[r2SCAN] ZrTiZnN (P2/m): ρ_calc = 6.187 g/cm3, average nearest-neighbor distance ⟨dNN⟩ = 2.324 angstrom, lattice constant a = 5.416 angstrom, b lattice parameter = 3.159 angstrom, cell length c = 7.107 angstrom, lattice parameter β (conventional cell) = 105.4 deg
[r2SCAN] Zn4SeS3Br4 (P1): ρ_calc = 4.139 g/cm3, average nearest-neighbor distance ⟨dNN⟩ = 2.321 angstrom, lattice constant a = 6.246 angstrom, b lattice parameter = 6.627 angstrom, cell length c = 7.681 angstrom, average distance from the Br site to its 2 nearest neighbors = 2.477 angstrom
[r2SCAN] In3AlP2Sb2 (P3m1): ρ_calc = 4.879 g/cm3, average nearest-neighbor distance ⟨dNN⟩ = 2.591 angstrom, lattice constant a = 4.312 angstrom, cell length c = 14.31 angstrom, average distance from the In site to its 4 nearest neighbors = 2.708 angstrom
[r2SCAN] Zr6Cr3IrPt2 (#65): ρ_calc = 10.00 g/cm3, average nearest-neighbor distance ⟨dNN⟩ = 2.829 angstrom, lattice constant a = 4.678 angstrom, b lattice parameter = 14.02 angstrom, cell length c = 6.510 angstrom, average distance between Pt and its 14 nearest neighbours = 3.049 angstrom
[r2SCAN] Cu2CoSiSe2Te2 (#5) (remark: not the ground state): ρ_calc = 5.590 g/cm3, average nearest-neighbor distance ⟨dNN⟩ = 2.416 angstrom, lattice constant a = 12.69 angstrom, b lattice parameter = 5.725 angstrom, cell length c = 5.706 angstrom, lattice parameter β (conventional cell) = 116.0 deg
[r2SCAN] Rb6Au4BrCl (#139): ρ_calc = 5.767 g/cm3, average nearest-neighbor distance ⟨dNN⟩ = 3.510 angstrom, lattice constant a = 5.745 angstrom, cell length c = 24.71 angstrom, mean first-shell distance at the Rb site = 3.713 angstrom
[r2SCAN] In3Ga3N4Sb2 (P3m1): ρ_calc = 6.307 g/cm3, average nearest-neighbor distance ⟨dNN⟩ = 2.159 angstrom, lattice constant a = 3.295 angstrom, cell length c = 23.89 angstrom, average distance from the N site to its 4 nearest neighbors = 2.054 angstrom
[r2SCAN] NiPSe (#31): ρ_calc = 5.889 g/cm3, average nearest-neighbor distance ⟨dNN⟩ = 2.292 angstrom, lattice constant a = 3.568 angstrom, b lattice parameter = 4.721 angstrom, cell length c = 5.646 angstrom, average distance from the Ni site to its 6 nearest neighbors = 2.368 angstrom